hybrid DFT (HSE06) run on Ti2Ag3AuGa2 (P4mm, no. 99) finished: N(E) within ~0.4 eV of EF = 0.406 states/eV per atom, spin polarization near EF = 4.30 %, largest single-site spin moment (m_max) = 1.052 Bohr magnetons, mixing enthalpy with respect to P4/mmm TiAu2Ga and P4/mmm TiAg2Ga = -9.470 meV atom⁻¹
hybrid DFT (HSE06) run on Mg8YAg4 (C2/m, no. 12), Cd substitutional on Mg (12-fold site), substituted fraction x = 1/16 finished: N(E) within ~0.4 eV of EF = 0.413 states/eV per atom
DFT (r2SCAN) run on YCu6Ge2 (P4/mmm), neutral Cu vacancy (6-fold site), 36-atom cell finished: N(E) within ~0.4 eV of EF = 0.317 states/eV per atom
HISS run on Mn3Fe3Ge2 (P-6m2, no. 187), In substitutional on Ge (site 1 of 2), substituted fraction x = 1/6 (remark: doubtful: the cells may be in different spin or electronic states, so their differences needn't come from the stated change) finished: N(E) within ~0.4 eV of EF = 0.240 states/eV per atom, spin polarization near EF = -7.94 %, net spin magnetic moment per cell = 63.21 Bohr magnetons, largest single-site spin moment (m_max) = 4.141 Bohr magnetons
DFT (r2SCAN) run on ScCo2C (P6_222, no. 180) finished: N(E) within ~0.4 eV of EF = 0.814 states/eV per atom
HSE12 run on Ta5VC3 (P3m1, no. 156) finished: N(E) within ~0.4 eV of EF = 0.223 states/eV per atom
DFT-PBEsol run on Zr4Ga2BC (P2/m, no. 10) finished: N(E) within ~0.4 eV of EF = 0.494 states/eV per atom, mixing enthalpy with respect to R-3m Zr2GaC and R-3m Zr2GaB = 2.484 meV atom⁻¹
DFT (r2SCAN) run on TiNb5Al2C4 (P-3m1, no. 164) finished: N(E) within ~0.4 eV of EF = 0.279 states/eV per atom
DFT-PBEsol run on V2Mo2Al3 (R-3m, no. 166), neutral missing vanadium atom, supercell size: 28 atoms finished: N(E) within ~0.4 eV of EF = 0.612 states/eV per atom
revTPSS run on Ti3NbGe5Si3 (P2, no. 3) finished: N(E) within ~0.4 eV of EF = 0.315 states/eV per atom
vdW-DF3-opt2 run on SnGe8Si (R3m, no. 160), In substitutional on Ge (site 4 of 8), substituted fraction x = 1/24 finished: N(E) within ~0.4 eV of EF = 0.130 states/eV per atom
hybrid DFT (HSE06) run on Sn4S3SeTe4 (Cm, no. 8), neutral missing Sn atom (site 3 of 3), supercell size: 48 atoms finished: N(E) within ~0.4 eV of EF = 0.178 states/eV per atom
OFR2 run on Mg2Ni3In (P6_3/mmc, no. 194) finished: N(E) within ~0.4 eV of EF = 0.685 states/eV per atom
MS2 run on Ca4Mg3 (R-3, no. 148), neutral Ca-on-Mg antisite, supercell size: 28 atoms finished: N(E) within ~0.4 eV of EF = 0.859 states/eV per atom
hybrid DFT (HSE06) run on MgPt4PdSb (P4/mmm) finished: N(E) within ~0.4 eV of EF = 0.287 states/eV per atom
r2SCAN+rVV10 run on NiPd3Cu2Sn2 (Pmmm, no. 47) finished: N(E) within ~0.4 eV of EF = 0.464 states/eV per atom, mixing enthalpy with respect to Pmmm Pd2CuSn and Pmmm Ni2CuSn = 12.80 meV atom⁻¹